Simulation summary

With DFT-LDA, we obtain for CaBe2P2 [P-3m1] (remark: doubtful: it includes the strain energy of another functional's geometry) a ΔHf of -0.79 eV/atom. With PET-MAD-S 1.6 (machine-learned potential), we obtain for the Hf2 N1 Ti1 (010) surface [Immm] (6.1 Å slab) a surface formation energy of 2.13 J/m2. Calculations on the (11-20) surface of SrZrPI [R3m] (8.1 Å film) with rMS-RPBEl (remark: doubtful: the gap is so narrow that the bands may be crossed or inverted) yield a calculated direct gap Eg,dir of 0.103 eV. With GGA-PBEsol, we obtain for MgLa2VO6 [R-3] a net spin moment of 0.10 Bohr magnetons per atom. Calculations on As1 Cs1 P1 Ru2 [Cmcm] with GGA-PBEsol yield a K0 of 45 GPa. Calculations on a P atom occupying a Te lattice site in Bi1 Ge1 Te3 [P-31m] (sublattice concentration 1/18) with r2SCAN+D3(BJ) yield a lattice parameter a of 7.284 Å, a lattice parameter c of 7.344 Å, a mean shortest interatomic distance from the doping site of 2.304 Å and an atomic volume change ΔΩ/Ω0 of -3.201 %. With r2SCAN+SOC, we obtain for Ni2 Sn1 Ti2 [P4_2/mnm] a density of electronic states g(E) within roughly 0.4 eV on either side of the Fermi level of 0.534 states/eV per atom. With MVS, we obtain for Si substituting for B (site 4 of 4) in AlB2P3 [P3m1] (8.33% Si) a calculated maximum bandgap in the neighbourhood of the Fermi energy of 0.418 eV and a calculated energy separation between the highest filled and lowest empty states of 0.000 eV. Calculations on Cd2 Ge1 Te4 [I-42m] with HSE (remark: doubtful: the result may have an error that comes from the set-up or the analysis) yield a CBM effective mass of 0.32 m0. Calculations on ordered AuAl0.5Ga0.5S2 [I222] with revTPSS (remark: doubtful: it includes the strain energy of another functional's geometry) yield a ΔHf of -0.51 eV/atom. With GGA-PBEsol, we obtain for Fe3 Pd2 Rh1 [Cmmm] a lattice parameter a of 3.782 Å, a unit-cell parameter b of 11.40 Å, a lattice parameter c of 3.655 Å, a density of 10.18 g/cm³, an avg. NN distance rNN of 2.623 Å and a shortest interatomic contact of 2.616 Å. Calculations on Hf2 Ir1 [I4/mmm] with MACE-MPA-0 (machine-learned potential) (remark: without LO-TO splitting) yield a highest-frequency Γ mode without LO–TO splitting of 170 cm^-1. Calculations on the (010) surface of NbSi2C3 [Imm2] (9.7 Å film) with v2-sregTM yield an E_vac − EF of 5.45 eV. Calculations on a neutral vanadium vacancy in Rh6 Ta1 V1 [P4/mmm] (32-atom supercell, elemental reference states) with PET-OMAD-S (machine-learned potential) yield a defect formation enthalpy ΔHf of 3.23 eV. With HISS, we obtain for the P2 S6 Th1 (101) surface [P4_2/m] (11.3 Å slab) a calculated band gap of 3.41 eV. With r²SCAN, we obtain for the Co1 La1 O3 (100) surface [Pnma] (8.0 Å slab) a surface formation energy of 1.27 J/m2. Calculations on Co2 In1 Ti2 [P4/mbm] with r2SCAN+rVV10 (remark: doubtful: it includes the strain energy of another functional's geometry) yield a ΔHf of -0.27 eV/atom. Calculations on the Mn1 Sn1 Te4 Tl2 (100) surface [I-42m] (8.4 Å slab) with HISS (remark: not the ground state) yield a calculated band gap of 1.56 eV. With HSE, we obtain for Cu substituting for Mn in MnFeSi2 [Fm-3m] (1 in 8) a density of electronic states g(E) within roughly 0.4 eV on either side of the Fermi level of 0.163 states/eV per atom. With HSEsol, we obtain for the As2 Mn1 Pd1 Sr1 (100) surface [I-4m2] (8.3 Å slab) a net spin moment of 0.76 Bohr magnetons per atom. Calculations on Gd1 P1 [Fm-3m] with LDA (VWN) yield a calculated band gap of 0.00 eV. Calculations on a neutral Mg vacancy in Mg2 Pt9 Zr1 [P4/mmm] (24-atom simulation cell) with GGA-PBEsol yield a density of electronic states g(E) within roughly 0.4 eV on either side of the Fermi level of 0.772 states/eV per atom. With vdW-DF3-opt2, we obtain for a Cl atom occupying a S lattice site (next to 2 Hf and 1 Sn) in Hf1 S4 Sn1 [C2/m] (sublattice concentration 1/24) an energy of substitution of -1.33 eV. With r²SCAN, we obtain for Au2 Sr1 Y1 Zn2 [C2/m] a K0 of 65 GPa. Calculations on In4 La3 Y1 [P4/mmm] with r²SCAN yield a density of electronic states g(E) within roughly 0.4 eV on either side of the Fermi level of 0.614 states/eV per atom. With r2SCAN+SOC, we obtain for Ca1 Rh1 Zn1 [Pnma] (remark: doubtful: it includes the strain energy of another functional's geometry) a ΔHf of -0.47 eV/atom. Calculations on a neutral N interstitial in In2 Pd1 [I4/mcm] (24-atom simulation cell) with r²SCAN yield a largest atomic shift in the host crystal of 0.140 Å. Calculations on Cd2 Hg1 S2 Te1 [Imm2] with HISS yield a CBM effective mass of 0.12 m0. Calculations on Si substituting for In (site 1 of 2) in Cu2ZnIn2S5 [P1] (1 in 8) with AM05 (remark: doubtful: it includes the strain energy of another functional's geometry) yield an energy of substitution of 1.01 eV. With HSE, we obtain for a neutral Ar interstitial in Ca1 Ge2 P2 [R-3m] (35-atom supercell, elemental reference states) (remark: doubtful: it includes the strain energy of another functional's geometry) a defect formation enthalpy ΔHf of 5.94 eV. With GGA-PBEsol, we obtain for an Al atom occupying a Si lattice site in In2 Na2 S6 Si1 [Cc] (sublattice concentration 1/4) a net magnetic moment of the simulation cell (spin only) of 1 μB and a largest atomic spin magnetic moment of 0.244 μB. With r²SCAN, we obtain for Mg4 O5 V1 [I4/m] (remark: not the ground state) a net spin moment of 0.30 Bohr magnetons per atom.